DFT results

Formula & Space group & Case & Functional & Remark & Result \\
\hline
α-NiS & P63/mmc & (11-20) surface, 6.8 Å film & DFT (PBEsol) & - & average DOS within approximately ±0.4 eV of the Fermi level 1.028 states/eV per atom \\
tetragonal PdTe & P4$_2$/m & neutral palladium interstitial (Pd$_{i}$), 32-atom supercell & DFT (PBEsol) & - & average DOS within approximately ±0.4 eV of the Fermi level 0.391 states/eV per atom \\
Zr2TiN3 & P2/m & Pb substituting for Zr (site 3 of 3), 1 in 8 & DFT (PBE) & - & average DOS within approximately ±0.4 eV of the Fermi level 0.375 states/eV per atom \\
rocksalt OSm & - & lanthanum at the samarium position (LaSm), La doping level: 25% & DFT (PBEsol) & doubtful & average DOS within approximately ±0.4 eV of the Fermi level 2.001 states/eV per atom; degree of spin polarisation around E$_F$ 88.26 % \\
A15 Nb$_3$Pt & Pm$\bar{3}$n & iron at the platinum position (FePt), Fe doping level: 25% & r2SCAN meta-GGA & - & average DOS within approximately ±0.4 eV of the Fermi level 0.829 states/eV per atom; degree of spin polarisation around E$_F$ 8.50 %; total spin moment m$_s$ of the cell 1.376 μB; maximum spin magnetic moment on a single atom 2.458 μB \\
tetragonal Al$_2$GeMn$_2$Pb & P4mm & molybdenum at the manganese position (MoMn), Mo doping level: 25% & LAK & - & average DOS within approximately ±0.4 eV of the Fermi level 0.316 states/eV per atom; degree of spin polarisation around E$_F$ -5.37 %; total spin moment m$_s$ of the cell 8.887 μB; maximum spin magnetic moment on a single atom 3.121 μB \\
orthorhombic AsGa$_4$N$_3$ & Amm2 & - & DFT-LDA & - & average DOS within approximately ±0.4 eV of the Fermi level 0.079 states/eV per atom \\
cubic Re$_2$TaTi & Fm$\bar{3}$m & neutral titanium on the tantalum site (TiTa), 32-atom supercell & revTPSS & - & average DOS within approximately ±0.4 eV of the Fermi level 0.568 states/eV per atom \\
hexagonal Cu$_2$MoRh & P$\bar{6}$m2 & manganese at the molybdenum position (MnMo), Mn doping level: 25% & DFT (PBE) & - & average DOS within approximately ±0.4 eV of the Fermi level 0.865 states/eV per atom \\
orthorhombic NiRu$_5$ & Pmn2$_1$ & - & DFT (PBE) & - & average DOS within approximately ±0.4 eV of the Fermi level 1.064 states/eV per atom; G$_{VRH}$ 149.9 GPa; Hill-averaged Young's modulus 383.7 GPa; Poisson's ratio (Hill) 0.280; polycrystalline longitudinal elastic wave velocity v$_l$ 6.480 km/s; polycrystalline transverse sound velocity 3.585 km/s \\
Co3Pt2Ni3 & P4mm & Zn substituting for Co (next to 4 Co, 4 Ni and 4 Pt), 8.33% Zn & AM05 & - & average DOS within approximately ±0.4 eV of the Fermi level 1.248 states/eV per atom; degree of spin polarisation around E$_F$ -52.88 %; total spin moment m$_s$ of the cell 29.87 μB; maximum spin magnetic moment on a single atom 1.812 μB \\
lacunar spinel GaNb$_4$Se$_8$ & - & tellurium at the selenium position (TeSe) (3-fold site), Te doping level: 12.5% & LAK & doubtful & average DOS within approximately ±0.4 eV of the Fermi level 0.401 states/eV per atom \\
cubic GePb & F$\bar{4}$3m & aluminum at the lead position (AlPb), Al doping level: 25% & DFT (PBEsol) & - & average DOS within approximately ±0.4 eV of the Fermi level 0.308 states/eV per atom \\
orthorhombic GePd & - & - & DFT (PBE) & - & average DOS within approximately ±0.4 eV of the Fermi level 0.286 states/eV per atom \\
orthorhombic Hg$_2$K & Imma & neutral potassium-site vacancy (VK), 24-atom supercell & r2SCAN meta-GGA & - & average DOS within approximately ±0.4 eV of the Fermi level 0.452 states/eV per atom \\
hexagonal MoTe$_4$Ti & P$\bar{6}$m2 & vanadium at the molybdenum position, sublattice concentration 1/4 & DFT (PBEsol) & - & average DOS within approximately ±0.4 eV of the Fermi level 0.562 states/eV per atom \\
LaIrSi-type AsBaPt & - & - & DFT (PBE) & - & average DOS within approximately ±0.4 eV of the Fermi level 0.415 states/eV per atom \\
hexagonal O$_6$Ti$_5$Zr & P$\bar{6}$ & - & DFT (PBEsol) & - & average DOS within approximately ±0.4 eV of the Fermi level 0.203 states/eV per atom \\
rhombohedral C$_2$Hf$_2$N$_3$Ti$_3$ & R3m & neutral nitrogen-site vacancy (VN) (site 3 of 3), 40-atom supercell & DFT (PBEsol) & - & average DOS within approximately ±0.4 eV of the Fermi level 0.312 states/eV per atom \\
AlInSTe$_2$ & - & iodine at the tellurium position (ITe) (6-fold site) in a sheet, I doping level: 25% & WC & - & average DOS within approximately ±0.4 eV of the Fermi level 0.281 states/eV per atom \\
triclinic CGe$_2$Si$_2$Sn & P1 & - & r2SCAN meta-GGA & - & average DOS within approximately ±0.4 eV of the Fermi level 0.127 states/eV per atom \\
half-Heusler MnNiSb & F$\bar{4}$3m & gold at the nickel position (AuNi), sublattice concentration 1/8 & DFT (PBE) & - & average DOS within approximately ±0.4 eV of the Fermi level 0.293 states/eV per atom; degree of spin polarisation around E$_F$ 60.44 %; total spin moment m$_s$ of the cell 32.99 μB; maximum spin magnetic moment on a single atom 3.792 μB \\
orthorhombic O$_4$VW & Cmmm & - & DFT (PBEsol) & not the ground state & average DOS within approximately ±0.4 eV of the Fermi level 0.528 states/eV per atom; degree of spin polarisation around E$_F$ 22.89 %; maximum spin magnetic moment on a single atom 1.038 μB \\
orthorhombic CdMg$_2$ & Cmcm & zinc at the magnesium position (ZnMg) (next to 6 Cd and 6 Mg), sublattice concentration 1/24 & r2SCAN meta-GGA & doubtful & average DOS within approximately ±0.4 eV of the Fermi level 0.278 states/eV per atom \\
InAlAsSb & R3m & - & r2SCAN meta-GGA & - & average DOS within approximately ±0.4 eV of the Fermi level 0.408 states/eV per atom \\
BrC$_2$IY$_2$ & - & phosphorus at the bromine position (PBr) in a sheet, sublattice concentration 1/4 & DFT (PBE) & - & average DOS within approximately ±0.4 eV of the Fermi level 0.272 states/eV per atom \\
trigonal CNb$_2$ & P$\bar{3}$m1 & neutral niobium-site vacancy (VNb), biaxially strained by -1% in the (0001) plane, cell of 27 atoms & r2SCAN meta-GGA & - & average DOS within approximately ±0.4 eV of the Fermi level 0.486 states/eV per atom \\
rhombohedral Ta$_3$Zr$_2$ & R$\bar{3}$m & neutral tantalum-site vacancy (VTa) (14-fold site), 35-atom supercell & DFT (PBEsol) & - & average DOS within approximately ±0.4 eV of the Fermi level 1.283 states/eV per atom \\
tetragonal CTa & I4/mmm & fluorine at the carbon position (FC), -2% (001) epitaxial strain, dopant fraction 1/16 & DFT (PBE) & doubtful: the k-mesh, or the interpolation on it, may be too coarse & average DOS within approximately ±0.4 eV of the Fermi level 0.308 states/eV per atom \\
HfWN2 & P3 & neutral Hf vacancy (3-fold site), 36-atom cell & DFT (PBE) & - & average DOS within approximately ±0.4 eV of the Fermi level 0.243 states/eV per atom \\
monoclinic Se$_8$Sn$_3$Ti & P2/m & - & PBE+D3(BJ) & - & average DOS within approximately ±0.4 eV of the Fermi level 0.371 states/eV per atom \\
Ta2W2CN3 & P3m1 & - & DFT (PBE) & - & average DOS within approximately ±0.4 eV of the Fermi level 0.231 states/eV per atom \\